Simulation summary

formula & symmetry & system & method & remark & result & experiment \\
\hline
ordered In0.5Al0.5N & P3m1 & at 10 GPa & HSE06@PBE & - & theoretical band gap 2.25 eV & In0.5Al0.5N (alloy, wurtzite, P63mc): optical gap = 2.56 eV (film, sputtered on sapphire, degenerate n-type 10^20-10^21 cm-3, Burstein-Moss shifted) \\
SiGe7 & P-43m & -1.6% biaxial strain in the (111) plane & PET-OMAD-S (machine-learned potential) & - & energy relative to the unstrained structure 5.537 meV per atom; avg. in-plane stress (+ = tension) -2.552 GPa & - \\
Ga2AlN2As & P3m1 & - & MACE-MPA-0 (machine-learned potential) & without LO-TO splitting & highest-frequency Γ mode without LO–TO splitting 595 cm⁻¹ & - \\
Li5Cl4Br & I4/mmm & at 16 GPa & r2SCAN+rVV10 & - & electron band mass 0.40 m₀ & - \\